Simulation summary

Within B2GP-PLYP-D3(BJ)//ωB97X-D3(BJ), gaseous SbF3 (name: antimony trifluoride) (remark: not checked against measurements) is found to have a vertical ionization potential of 12.34 eV, an adiabatic IP of 11.98 eV, an adiabatic electron affinity Eea of 0.98 eV and a first VDE of the corresponding monoanion of 2.83 eV.
Within r²SCAN-D4//ωB97X-D3(BJ), the prereaction complex for gas-phase formation of CuHClI from CuCl and HI by oxidative addition (OA) (calculated as a singlet) (remark: not checked against measurements) is found to have a relative enthalpy at 298 K (vs. separated reactants) of -113.5 kJ/mol.
Within ωB97M-V//r²SCAN+rVV10, the reaction Zn(py)2* + 2 F* → Zn vacancy + ZnF2(py)2(g) (py = pyridine) at a top Zn atom (originally bonded to 5 F) on ZnF2(110) (1.65 nm² cell) (remark: not checked against measurements; a state may be metastable) is found to have a desorption energy of the etching product of 4.13 eV.
Bis(2,4-dimethylpentadienyl)ruthenium adsorbed on amorphous HfO2 with 6.7 OH per nm² (1.19 nm² cell) was studied in r²SCAN+rVV10 (remark: not checked against measurements; one patch of a glass that a learned potential made), where its molecular adsorption energy (negative if bound) equals -1.49 eV.
an anatase TiO2 supercell of 8 formula units with 1 Be and 1 W substituting for Ti (space group P1, lowest-energy configuration sampled, fully relaxed at zero pressure, a ≤ b in the parent anatase frame, single domain, strain held fixed, 0 K) was studied in r²SCAN+rVV10 with PBEsol's Born charges and ε∞ (remark: this method missed its lab check; the cell is polar, so this may be a frozen ferroelectric's response), where its average total (electronic + ionic) dielectric constant equals 36.0, its static dielectric tensor component εaa equals 43.7, its static dielectric tensor component εbb equals 41.0 and its εc(0) equals 23.2.
Hf-site Ge in ordered Hf0.5Zr0.5O2 (space group Pc, #7) (polar orthorhombic phase, Hf and Zr in alternate (001) planes, charge +1, spin 1/2, about C1 symmetry, nucleus: Zr with 7 O at 2.01 to 2.39 Å, 2.39 Å from the atom with the most spin) was studied in PBEsol on HSE06 geometries (remark: the isotropic part is numerically unsure by about 3 MHz; the isotropic part lacks core polarization), where its isotropic component of the ⁹¹Zr hyperfine tensor equals 2.74 MHz.
the gas-phase dissociative electron attachment e⁻ + SnMe3(NH2) → SnMe2(NH2)⁻ + CH3 was studied in ωB97M-V//ωB97X-D3(BJ) (remark: not checked against measurements), where its thermochemical threshold at 0 K equals 1.24 eV.
A Si vacancy in α-quartz SiO2 (M_tot = 0 μ_B at q = 0, M_tot = 1 μ_B at q = -1, metastable state at q = -1) was studied in r²SCAN (remark: a lower electronic state was found; one charge is never the lowest (negative U); one vibration describes it poorly; from an extrapolated curve; such barriers missed their lab check, and real ones can be far lower), where its classical barrier to electron trapping by the defect in charge state 0, from configuration-coordinate curves equals 0.04 eV, its Marcus electron-capture barrier, q = 0 equals 0.00 eV and its Marcus activation energy for hole capture by the defect in charge state -1 equals 0.00 eV.
Within HSE06 ΔSCF on r²SCAN+rVV10 geometries, a surface N atom (bonded to 3 H and Si; donating an H bond to I, donating an H bond to N; level with the adsorbate-free surface's top heavy atom) beside reacted HI (split into I (with no bond to the surface) and H (on N)) on (0001) face of beta-Si3N4 bearing 6.0 NH2 and 6.0 NH species per square nanometre (adsorbed at a surface density of 0.67 × 10¹⁴ per cm²) (remark: its lab check passed, but had no case like this; other products may be lower) is found to have a N 1s binding energy (referenced to the vacuum level of the adsorbate-free surface, calibrated to one measured line) of 404.06 eV and a ΔBE(N 1s) vs. the substrate peak of 3.62 eV.
Within r²SCAN+rVV10, the etch step HBr(g) → Br (on 1 Ru) + H (on 1 O) (HBr splitting its H-Br bond, starting over Ru and O) on bare RuO2(110) surface (A = 1.18 nm² per surface cell) (remark: not checked against measurements; no saddle was found; r2SCAN+rVV10's magnetism here may be an artefact) is found to have an ETS − EIS of 0.00 eV.
The band of the Si-Cl stretch of Cl bonded to Si (one mode per cell) at the reacting site before the step H(g) + Cl* → HCl(g) (at a surface Si atom) on Cl-covered Si(110) (1.3 nm² cell) was studied in GGA-PBEsol, where its ⟨d⟩ of the stretching bonds equals 2.053 Å.
Within ωB97M(2)//PBE0-D3(BJ), the gas-phase reaction ZrCp2(OiPr)2 → ZrCp2H(OiPr) + Me2CO (remark: not checked against measurements) is found to have a ΔH^‡(298 K), single step of 201.7 kJ/mol.